First-principles data

crystal & space group & case & theory & remark & result \\
\hline
FePdMn$_{2}$N & No. 123 & - & DFT-LDA & - & average DOS within approximately ±0.2 eV of the Fermi level 1.278 states/eV per atom; spin polarisation near the Fermi level 4.41 %; maximum site-projected spin moment 1.797 Bohr magnetons \\
rock-salt AlP & Fm-3m & - & rSCAN & - & average DOS within approximately ±0.2 eV of the Fermi level 0.283 states/eV per atom; average v$_{F}$ 6.451 10⁵ m/s \\
RuPd$_{3}$Co$_{2}$ & No. 156 & - & rSCAN & - & average DOS within approximately ±0.2 eV of the Fermi level 1.249 states/eV per atom; spin polarisation near the Fermi level -21.58 %; maximum site-projected spin moment 2.238 Bohr magnetons \\
Ca$_{3}$BiO$_{6}$ & No. 148 & - & BLYP & - & average DOS within approximately ±0.2 eV of the Fermi level 1.343 states/eV per atom \\
TiZrCN & No. 160 & - & SCAN & - & average DOS within approximately ±0.2 eV of the Fermi level 0.292 states/eV per atom; average v$_{F}$ 6.796 10⁵ m/s \\
Zn$_{4}$NiCuGa$_{2}$ & No. 123 & - & GGA-PBEsol & - & average DOS within approximately ±0.2 eV of the Fermi level 0.328 states/eV per atom \\
NbPt$_{2}$Se$_{3}$Te$_{3}$ & No. 8 & P = 4 GPa & HSE12s+SOC & doubtful: the average over energy may be far from the value at the Fermi level itself, and can even change the other way & average DOS within approximately ±0.2 eV of the Fermi level 0.414 states/eV per atom \\
Al5N4As & R-3m & - & HSE06 hybrid DFT & - & average DOS within approximately ±0.2 eV of the Fermi level 0.087 states/eV per atom \\
Nb4Fe5Ge & P4/mmm & - & DFT-LDA & - & average DOS within approximately ±0.2 eV of the Fermi level 0.941 states/eV per atom; spin polarisation near the Fermi level 51.04 %; maximum site-projected spin moment 1.101 Bohr magnetons \\
VRu$_{2}$MoN$_{4}$ & No. 164 & - & SCAN & - & average DOS within approximately ±0.2 eV of the Fermi level 0.796 states/eV per atom \\
In3GaAs3P & P4/mmm & +2.4% biaxial strain in the (001) plane, other dimensions held & GGA-PBEsol & - & average DOS within approximately ±0.2 eV of the Fermi level 0.578 states/eV per atom; strain energy 13.30 meV atom⁻¹; direction-averaged in-plane stress σ$_{ip}$ (positive for tension) 3.993 GPa \\
LaAu$_{2}$Li$_{2}$ & No. 139 & - & AM05 & - & average DOS within approximately ±0.2 eV of the Fermi level 0.461 states/eV per atom \\
NbCr$_{2}$InB$_{4}$ & No. 47 & - & HSE06 hybrid DFT & - & average DOS within approximately ±0.2 eV of the Fermi level 0.314 states/eV per atom \\
L12 TmIn$_{3}$ & - & - & HISS & - & average DOS within approximately ±0.2 eV of the Fermi level 0.278 states/eV per atom; spin polarisation near the Fermi level 1.25 %; maximum site-projected spin moment 1.035 Bohr magnetons \\
HfCuGa2 & Cmcm & at 8 GPa & optB88-vdW & - & average DOS within approximately ±0.2 eV of the Fermi level 0.438 states/eV per atom \\
fluorite-type AuIn$_{2}$ & - & - & HSE06 hybrid DFT & - & average DOS within approximately ±0.2 eV of the Fermi level 0.304 states/eV per atom; average v$_{F}$ 13.86 10⁵ m/s \\
FePdPtAu$_{5}$ & No. 25 & - & HSE06 hybrid DFT & not the ground state & average DOS within approximately ±0.2 eV of the Fermi level 0.245 states/eV per atom; spin polarisation near the Fermi level 2.82 %; maximum site-projected spin moment 3.662 Bohr magnetons \\
TiW$_{3}$C$_{2}$N$_{2}$ & No. 156 & fixed CrW$_{3}$C$_{2}$N$_{2}$ cell & r2SCAN meta-GGA & - & average DOS within approximately ±0.2 eV of the Fermi level 0.269 states/eV per atom; spin polarisation near the Fermi level -8.62 %; maximum site-projected spin moment 0.453 Bohr magnetons \\
Co$_{6}$BGa$_{2}$ & No. 189 & collinear AFM, moments changing sign from one (0001) plane to the next & GGA-PBEsol & - & average DOS within approximately ±0.2 eV of the Fermi level 1.802 states/eV per atom; maximum site-projected spin moment 0.000 Bohr magnetons; energy difference ΔE relative to the calculation started from ferromagnetic (FM) order 66.37 meV per Co atom \\
LuNdO2 & R-3m & - & GGA-PBEsol & - & average DOS within approximately ±0.2 eV of the Fermi level 1.564 states/eV per atom; average v$_{F}$ 1.034 10⁵ m/s; spin polarisation near the Fermi level 82.61 %; maximum site-projected spin moment 3.245 Bohr magnetons \\
LuInAl2O6 & P4/mmm & - & DFT-LDA & - & average DOS within approximately ±0.2 eV of the Fermi level 0.103 states/eV per atom \\
YNi2Ge2 & P4/nmm & - & r2SCAN meta-GGA & - & average DOS within approximately ±0.2 eV of the Fermi level 0.525 states/eV per atom \\
WAs$_{4}$ & No. 15 & - & DFT-LDA & - & average DOS within approximately ±0.2 eV of the Fermi level 0.273 states/eV per atom \\
L12 Ni$_{3}$Si & - & ε$_{biax}$ = +2% in the (110) plane, all other strains zero & r2SCAN meta-GGA & - & average DOS within approximately ±0.2 eV of the Fermi level 0.579 states/eV per atom; average v$_{F}$ 1.520 10⁵ m/s; strain energy 13.93 meV atom⁻¹; direction-averaged in-plane stress σ$_{ip}$ (positive for tension) 10.17 GPa \\
InAlB$_{2}$P$_{4}$ & No. 156 & ε$_{biax}$ = -4.5% in the (0001) plane, all other strains zero & SCAN+rVV10 & - & average DOS within approximately ±0.2 eV of the Fermi level 0.196 states/eV per atom; strain energy 53.52 meV atom⁻¹; direction-averaged in-plane stress σ$_{ip}$ (positive for tension) -11.96 GPa \\
WSb2 & I4/mcm & - & GGA-PBEsol & - & average DOS within approximately ±0.2 eV of the Fermi level 0.659 states/eV per atom; energy relative to the Pnnm phase -93.31 meV atom⁻¹ \\
Y$_{4}$HfAu$_{5}$ & No. 123 & - & DFT-LDA & doubtful & average DOS within approximately ±0.2 eV of the Fermi level 0.812 states/eV per atom \\
CoRh2Pd2 & I4/mmm & on the lattice of CoPt2Pd2 & GGA-PBEsol & - & average DOS within approximately ±0.2 eV of the Fermi level 1.722 states/eV per atom; spin polarisation near the Fermi level 9.97 %; maximum site-projected spin moment 1.790 Bohr magnetons \\
SrPd$_{2}$O$_{6}$ & No. 162 & - & GGA-PBEsol & - & average DOS within approximately ±0.2 eV of the Fermi level 1.107 states/eV per atom; G$_{Hill}$ 33.44 GPa; Young's modulus E in the Hill approximation 89.93 GPa; C$_{11}$ 179.2 GPa; C$_{12}$ 106.2 GPa; C$_{13}$ 67.44 GPa \\
MoTi$_{4}$N$_{5}$ & No. 139 & fixed HfTi$_{4}$N$_{5}$ cell & SCAN & - & average DOS within approximately ±0.2 eV of the Fermi level 0.452 states/eV per atom \\
InTe$_{2}$ & No. 164 & ε$_{biax}$ = -1% in the (10-10) plane & EV93 & - & average DOS within approximately ±0.2 eV of the Fermi level 0.579 states/eV per atom; average v$_{F}$ 7.100 10⁵ m/s \\
Y$_{3}$Au$_{2}$Ag$_{3}$ & No. 189 & - & SCAN & - & average DOS within approximately ±0.2 eV of the Fermi level 0.531 states/eV per atom \\